Pd2 Se1 [I4/mmm, No. 139] by r²SCAN → total magnetic moment per atom 0.0 μB per atom
Li1 Mg5 Nb1 O8 [Immm, No. 71] by HSE → calculated smallest direct gap 5.46 eV, mass density 3.77 g/cm³, decomposition energy (negative if stable) 70 meV per atom
Cl5 Tl1 Zn2 [Fd-3m, No. 227] by r2SCAN+rVV10 → enthalpy of formation -1.4 eV/atom
C16 N32 Sn1 Zn15 [C2, No. 5] by r2SCANh → calculated band gap 3.7 eV